(10-10)-oriented ZnTi<sub>3</sub>N surface (P6<sub>3</sub>/mmc), 9.8 Å film / DFT-LDA (remark: doubtful: it includes the strain energy of another functional's geometry) / E<sub>surf</sub> 2.27 J m-2
(110)-oriented V<sub>2</sub>HfO<sub>6</sub> surface (C2/m), 12.9 Å film / MACE-MPA-0 (machine-learned potential) / E<sub>surf</sub> 0.73 J m-2
FrCdP (P4/nmm), (100) surface, 20.2 Å film / HSEsol+SOC (remark: doubtful: it includes the strain energy of another functional's geometry) / E<sub>surf</sub> 0.43 J m-2
(001)-oriented Zn<sub>2</sub>Au<sub>2</sub>Ti surface (Cmcm), 8.6 Å film / r2SCAN+SOC / E<sub>surf</sub> 1.34 J m-2
(001)-oriented TcUC<sub>2</sub> surface (Pnma), 11.0 Å film / SevenNet-0 (machine-learned potential) / E<sub>surf</sub> 2.11 J m-2
UCuBi2 (P4/nmm), (100) surface, 6.8 Å film / r2SCAN meta-GGA (remark: not the ground state; doubtful: it includes the strain energy of another functional's geometry) / E<sub>surf</sub> 0.59 J m-2
ScS (P63/mmc), (11-20) surface, 7.2 Å film / HSE06 hybrid DFT (remark: doubtful: it includes the strain energy of another functional's geometry) / E<sub>surf</sub> 1.14 J m-2
(001)-oriented ReTl<sub>2</sub>Cl<sub>2</sub>Br<sub>4</sub> surface (C2/m), 11.8 Å film / r2SCAN meta-GGA (remark: not the ground state) / E<sub>surf</sub> 0.07 J m-2
(010)-oriented In<sub>3</sub>ScY<sub>2</sub>Se<sub>6</sub> surface (C2/m), 12.0 Å film / PET-OMat-S (machine-learned potential) / E<sub>surf</sub> 0.52 J m-2
(110)-oriented RhTa<sub>5</sub> surface (P4/mmm), 6.9 Å film / HSE06 hybrid DFT (remark: doubtful: it includes the strain energy of another functional's geometry) / E<sub>surf</sub> 2.75 J m-2
(11-20)-oriented AuNbSe<sub>2</sub> surface (P6<sub>3</sub>/mmc), 8.5 Å film / GGA-PBEsol / E<sub>surf</sub> 0.98 J m-2
(100)-oriented CoIr<sub>2</sub> surface (C2/m), 18.6 Å film / HSE06 hybrid DFT (remark: doubtful: it includes the strain energy of another functional's geometry) / E<sub>surf</sub> 2.81 J m-2